monoclinic hafnium tin oxide (Hf2SnO5) (space group P21/c) | r²SCAN+rVV10 | mass density 8.97 g cm⁻³ | energy above the convex hull of competing phases 20 meV/atom | cohesive energy 7.13 eV/atom
orthorhombic copper zinc oxide (CuZnO2) (space group Pna21) | r²SCAN+U | stabilization energy of the best altermagnetic state over the best non-altermagnetic state -0.1 meV per magnetic atom
orthorhombic strontium iron oxide (Sr2Fe2O5) (space group Pbcm) | r²SCAN+U | magnetic moment 0.0 μB/atom
CdZn2TeSe2 (space group Cc) | a photovoltaic cell's simulation (drift-diffusion, with HSE06's gap and AMSET on r²SCAN's bands) | light-to-electricity conversion efficiency under the lamp 29.0 % | FF (lamp illumination) 79 % | short-circuit current density Jsc normalized to lamp irradiance 406 mA/W | PV cell open circuit voltage under lamp irradiation 0.90 V
tetragonal intermetallic V2RuAu (space group I4/mmm) | r²SCAN | magnetic moment 0.0 μB/atom
orthorhombic intermetallic RbAgSnBi2 (space group Pnma) | r²SCAN+rVV10 | mass density 7.34 g cm⁻³ | energy above the convex hull of competing phases 66 meV/atom | cohesive energy 2.67 eV/atom | density of states at the Fermi level 0.15 per eV per atom
tetragonal intermetallic Ti2Mo (space group I4/mmm), double counting: fixed, bands: r2scan, kelvin: 600 | r²SCAN+DMFT at 600 K with a fixed double counting, paramagnetic | Eg (DMFT, paramagnetic) 0.0 eV | correlation-induced mass enhancement calculated with DMFT 1.15 | largest long-time local moment (z component, paramagnetic DMFT) 0.16 Bohr magnetons | max. local √⟨m_z²⟩ (DMFT) 1.71 Bohr magnetons
monoclinic zirconium vanadium oxide (ZrV2O5) (space group P21/c) | r²SCAN+U+rVV10 | site magnetic moment (max.) 1.48 Bohr magnetons | saturation magnetisation μ_0M_s 0.00 T | energy of the lowest non-ferromagnetic order relative to the ferromagnetic state -10 meV per magnetic atom
Mn3Al (space group P63/mmc), (20-21) surface | r²SCAN | surface energy per unit area 1.6 J m⁻²
tetragonal magnesium manganese vanadium oxide (Mg7Mn5V4O16) (space group P4mm) | r²SCAN+U | V/N 10 Å³/atom
2H-TaSe2, spin polarization neglected | r²SCAN+rVV10 | mass density 8.50 g cm⁻³ | cohesive energy 5.51 eV/atom | density of states at the Fermi level 0.806 per eV per atom; vs experimental value: TaSe2 (2H, P63/mmc): density = 8.669 g/cm³
trigonal iron cobalt germanide (FeCoGe2) (space group P-3m1) | r²SCAN | V/N 14 Å³/atom
tetragonal intermetallic Sc4Mg3Ag3 (space group P4mm) | r²SCAN | mass density 4.58 g cm⁻³ | energy above the convex hull of competing phases 8 meV/atom | cohesive energy 3.15 eV/atom | density of states at the Fermi level 0.62 per eV per atom
monoclinic LaCu3AlTc3O12 (space group P2/c) | r²SCAN+U | V/N 10 Å³/atom
monoclinic ZnBe2Si3N6 (space group C2) | r²SCAN | r2SCAN high-frequency relative permittivity 4.51
tetragonal barium zinc oxide (BaZn4O5) (space group I4/mcm) | r²SCAN | heat of formation -1.7 eV/atom
triclinic Li2C2O4·8H2O (space group P-1) | r²SCAN+rVV10 | calculated direct band gap 4.07 eV
tetragonal CoMnFeCrN4 (space group P4/nmm) | r²SCAN | site magnetic moment (max.) 3.35 Bohr magnetons | saturation magnetisation μ_0M_s 0.68 T | abs((N_↑ − N_↓)/(N_↑ + N_↓)) at EF 11 % | energy of the lowest non-ferromagnetic order relative to the ferromagnetic state -84 meV per magnetic atom
rhombohedral Mg5I2O12 (space group R-3) | diffusion Monte Carlo on cohesion (with LDA's fixed nodes, against r²SCAN) | diffusion Monte Carlo correction to the cohesive energy -0.16 eV/atom
Sr3SnO4 (space group R3m) | PET-MAD, harmonic, on a structure that the potential relaxed and DFT didn't | MLIP-predicted lowest ω_opt(Γ) (< 0 if imaginary) 93 cm⁻¹ | maximum phonon frequency at Γ from a machine-learned interatomic potential (no NAC) 453 cm⁻¹ | MLIP-predicted frequency of the softest cell-doubling mode (negative for an unstable mode) 58 cm⁻¹ | wavenumber of the largest imaginary mode from a machine-learned force field (written as negative, 0 if absent) 0 cm⁻¹ | phonon ω_max (MLIP) 532 cm⁻¹ | mean phonon frequency ⟨ω⟩ (MLIP) 224 cm⁻¹
NaCuMn3Se4 (space group P-43m) | r²SCAN | site magnetic moment (max.) 4.29 Bohr magnetons | saturation magnetisation μ_0M_s 0.00 T | energy of the lowest non-ferromagnetic order relative to the ferromagnetic state -91 meV per magnetic atom
orthorhombic hafnium tantalum gallium silicide (Hf3Ta2Ga2Si) (space group Cmcm) | r²SCAN | magnetic moment 0.0 μB/atom
Gd4MgMnCr2O12 (space group P-1) | r²SCAN+U (remark: the magnetic order is undecided) | magnetic moment 0.0 μB/atom
tetragonal CsCuGeS4 (space group P42/mnm) | r²SCAN | magnetic moment 0.0 μB/atom